Calculated properties

[LAK ΔSCF on r2SCAN geometries] amorphous Al2O3 between Mo(110) electrodes with 6.2 more O per nm², O atom (bonded to 1 Si at 1.63 Å and 2 Al at 1.78 to 2.00 Å; bonded to the added Si; 3.3 Å into the amorphous Al2O3 from the electrode's outer plane) at Si on Al's site (2.9 Å into the amorphous Al2O3 from the electrode's outer plane) in a stack (remark: atoms' shifts narrowly missed their lab check; one small model of the interface; the stack has a lower, rebuilt form; includes a wider rearrangement of the stack): ΔE_B(O 1s) relative to the same atom in the defect-free system = 2.04 eV
[LAK ΔSCF on r2SCAN geometries] a-InGaZnO (In:Ga:Zn = 5:1:6), O atom (neighbours Zn at 2.01 Å (which has 4 O), In at 2.14 Å (5 O), In at 2.23 Å (5 O), In at 2.32 Å (6 O)), defect-free quenched configuration #4 (remark: not checked against measurements; a learned potential made the glass): oxygen 1s core-level binding energy minus its mean value in the film without defects = -0.21 eV
[r2SCAN ΔSCF] amorphous InGaZnO4 of low density (5.53 g/cm³), O atom (of a hydroxyl; neighbours Ga at 1.95 Å (which has 4 O), Ga at 2.17 Å (5 O), Zn at 2.20 Å (5 O); H at 0.976 Å; 0.98 Å from the defect) at interstitial H (charge +1; as a hydroxyl; nearest metals Ga at 2.4 Å, Ga at 2.6 Å, Zn at 2.6 Å, Zn at 2.9 Å and Ga at 3.0 Å) (remark: a learned potential made the glass; without the cell's charged background, about 0.2 eV higher per unit of positive charge): oxygen 1s core-level binding energy minus its mean value in the film without defects = 2.11 eV
[r2SCAN ΔSCF on r2SCAN+rVV10 geometries] hydroxylated m-ZrO2(-111) slab with 4.5 bridge-bonded OH per nm² of surface, O atom (in C2F3O2; bonded to C, and to Zr of the surface; one of 2 alike) of the adsorbed product of the step OH* + CF3COOH → O2CCF3* + H2O, surface concentration Γ = 0.75 nm⁻² (remark: not checked against measurements; the product may have lower forms): chemical shift ΔE_b of the oxygen 1s binding energy relative to oxygen bonded to carbon in CF3COOH vapour = -2.33 eV, O 1s binding-energy shift excluding final-state relaxation, relative to O bound to C in gaseous CF3COOH = -0.39 eV, O 1s final-state shift (screening part only) vs. C-bonded O in CF3COOH(g) = -1.94 eV
[r2SCAN ΔSCF on r2SCAN+rVV10 geometries] unfunctionalized (0001) face of hexagonal La2O3, O atom (in CH3O; bonded to C, and to 3 La of the surface; accepting an H bond from O) of reacted MeOH (split into CH3O (on La) and H (on La and O)), surface concentration Γ = 0.83 nm⁻² (remark: not checked against measurements; other products may be lower; a little less sure, as it converged slowly): O 1s core-level shift (CLS) with respect to O bonded to H and C in gas-phase MeOH = -4.07 eV, final-state (screening) part of the O 1s shift (relative to O bonded to H and C in gaseous MeOH) = -2.87 eV
[LAK ΔSCF on r2SCAN geometries] a-HfO2 between two TiN(001) contacts (5.2 extra O/nm²), O atom (bonded to 1 Al at 1.90 Å, 1 Ti at 1.92 Å and 1 Hf at 2.09 Å; bonded to the added Al; 1.5 Å into the amorphous HfO2 from the electrode's outer plane) at Al on N's site (0.7 Å outside the electrode's outer plane) in a stack (remark: atoms' shifts narrowly missed their lab check; one small model of the interface; the stack has a lower, rebuilt form; includes a wider rearrangement of the stack; atoms move off their sites; the shift's zero is unsure by a few tenths of an eV): ΔBE(O 1s) vs. the defect-free a-HfO2 average at 3–5.5 Å from the metal = 0.17 eV
[HSE06 ΔSCF] a-Al2O3 on a-InGa3Zn2O8, O atom (bonded to 2 Ga at 1.88 to 2.13 Å, 1 Al at 1.94 Å and 1 In at 2.42 Å; 2.8 Å from the defect's centre; 0.2 Å into the amorphous InGa3Zn2O8 from the interface) at an O vacancy with added Cl (charge +1; 0.8 Å into the amorphous InGa3Zn2O8 from the interface) in a stack (remark: atoms' shifts narrowly missed their lab check; one small model of the interface): ΔE_B(O 1s) relative to the same atom in the defect-free system = 0.56 eV
[PBEsol ΔSCF on HSE06 geometries] Si(001)–SiO2 interface model 3, O atom (bonded to 1 H at 0.96 Å and 1 Si at 1.61 Å with an angle of 121°; 5.3 Å into the amorphous SiO2 from the interface) in a stack (remark: atoms' shifts narrowly missed their lab check; one small model of the interface): O 1s XPS peak shift towards higher binding energy from the average position inside the amorphous SiO2 = -0.25 eV, O 1s BE shift due to initial-state effects, relative to the average BE inside the a-SiO2 layer = -0.60 eV, screening contribution to the O 1s binding energy shift relative to the average in the amorphous SiO2 interior = 0.35 eV
[PBEsol ΔSCF on HSE06 geometries] SiO2/4H-SiC stack with (0001) and (000-1) interfaces (model 2), O atom (bonded to 2 Si at 1.63 to 1.64 Å with an angle of 125°; 3.1 Å from the defect's centre; 2.6 Å into the amorphous SiO2 from the interface at the Si face (0001) of 4H-SiC) at a Si dangling bond (backed by three C) with added F (charge 0; 0.1 Å into the 4H-SiC from the interface at the Si face (0001) of 4H-SiC) in a stack (remark: atoms' shifts narrowly missed their lab check; one small model of the interface): ΔE_B(O 1s) relative to the same atom in the defect-free system = -0.12 eV, contribution of initial-state effects to the oxygen 1s XPS shift compared with the same atom without the defect = -0.19 eV, final-state contribution to the O 1s core-level shift relative to the same atom without the defect = 0.07 eV
[PBEsol ΔSCF on r2SCAN geometries] ordered Hf0.5Zr0.5O2 [Pc], H–C complex (H_i–C_O), polar orthorhombic phase, Hf and Zr in alternate (001) planes, charge -1, on the O site with 2 Hf at 2.12 to 2.24 Å and 2 Zr at 2.15 to 2.26 Å, atom: O with 2 Hf at 2.08 to 2.21 Å, 2 Zr at 2.19 to 2.33 Å and 1 C at 2.62 Å, 2.3 Å from the defect (remark: such values missed their lab check): ΔE_B(O 1s) relative to the same site in the perfect lattice = -0.38 eV, O 1s binding energy minus its site-averaged value in the defect-free lattice = -0.15 eV
[HSE06 ΔSCF on r2SCAN geometries] amorphous In-Ga-Zn oxide (In:Ga:Zn = 2:1:1), O atom (neighbours Zn at 1.89 Å (which has 4 O), Zn at 1.96 Å (4 O), In at 2.09 Å (5 O), Zn at 2.19 Å (5 O); 2.5 Å from the defect) at an O vacancy (charge +2; the missing O was bonded to 3 In and 1 Zn; nearest metals In at 2.1 Å, In at 2.4 Å, Zn at 2.5 Å, In at 2.8 Å and Zn at 3.1 Å) (remark: not checked against measurements; a learned potential made the glass; includes a lasting rearrangement of the glass; without the cell's charged background, about 0.2 eV higher per unit of positive charge): oxygen 1s core-level binding energy minus its mean value in the film without defects = -0.34 eV
[HSE06 ΔSCF on r2SCAN geometries] In-Ga-O in the amorphous phase (In:Ga at. ratio 3:1), O atom (of those within 4 Å) whose 1s level changes most at interstitial H (charge -1) (remark: not checked against measurements; a learned potential made the glass; without the cell's charged background, about 0.2 eV higher per unit of positive charge; some sites aren't minima in HSE06; some sites include a lasting rearrangement of the glass; most sites probably have a lower form): site-averaged O 1s CLS (16 sites, site BE minus mean O BE in the defect-free film) = -0.40 eV, O 1s core-level binding energy shift relative to the O average in the defect-free film (minimum over 16 sites) = -1.00 eV, O 1s core-level binding energy shift relative to the O average in the defect-free film (maximum over 16 sites) = 0.32 eV, O 1s core-level shift (CLS) from the mean O 1s binding energy of the defect-free film, averaged over the 5 sites with 2 In and 1 Ga nearest neighbours = -0.36 eV, mean shift in O 1s core-electron binding energy (ΔCEBE) across the 3 sites whose first coordination shell is 3 In, measured from the O average in the defect-free film = -0.81 eV, mean shift in O 1s core-electron binding energy (ΔCEBE) across the 4 sites whose first coordination shell is 4 In, measured from the O average in the defect-free film = -0.57 eV
[r2SCAN ΔSCF on r2SCAN+rVV10 geometries] bare (0001) β-Si3N4, O atom (in O2; bonded to O, and to Si of the surface) of reacted O3 (split into O (on Si) and O2 (on N and Si)), surface concentration Γ = 0.67 nm⁻² (remark: not checked against measurements; the surface is metastable, as it has a lower form; other products may be lower; less sure, as electrons probably drifted into a level that the hole pulls down): core-level O 1s binding-energy shift (relative to O bonded to 2 O in gaseous O3) = -10.92 eV, final-state (screening) part of the O 1s shift (relative to O bonded to 2 O in gaseous O3) = -3.91 eV
[PBEsol ΔSCF on r2SCAN geometries] baddeleyite-type HfO2, vacancy–In complex (VO–InHf), charge -1, on the O site with 3 Hf at 2.04 to 2.14 Å, atom: O with 2 Hf at 2.01 to 2.09 Å and 1 In at 2.18 Å, 2.2 Å from the defect (remark: such values missed their lab check): ΔE_B(O 1s) relative to the same site in the perfect lattice = -0.65 eV, O 1s binding energy minus its site-averaged value in the defect-free lattice = -0.89 eV
[PBEsol ΔSCF on r2SCAN+rVV10 geometries] hydroxylated anatase TiO2(001) surface (4.7 terminal OH/nm²), O atom (in C9H21O6Ti; bonded to C and O; accepting an H bond from O) of the adsorbed product of the step O-Ti(OiPr)3* + O3 → O-Ti(OiPr)2(OCMe2-OOOH)* (earlier: Ti(OiPr)4 binds at O-H and loses OiPr as iPrOH), surface concentration Γ = 0.78 nm⁻² (remark: not checked against measurements; the real surface's full reconstruction is left out; the product may have lower forms): ΔE_B(O 1s) relative to O-bound O in O3 gas = -3.51 eV
[HSE06 ΔSCF on r2SCAN geometries] a-InGaZnO (In:Ga:Zn = 3:1:1), O atom (neighbours Zn at 1.95 Å (which has 4 O), Zn at 1.96 Å (4 O), Zn at 1.97 Å (4 O), In at 2.11 Å (6 O); 2.91 Å from the defect) at an O vacancy holding one H (charge +1; as H on metal; the missing O was bonded to 2 In and 2 Zn; nearest metals Zn at 1.8 Å, In at 2.2 Å, Zn at 2.6 Å, In at 3.1 Å and Ga at 3.1 Å) (remark: not checked against measurements; a learned potential made the glass; without the cell's charged background, about 0.2 eV higher per unit of positive charge): oxygen 1s core-level binding energy minus its mean value in the film without defects = 0.14 eV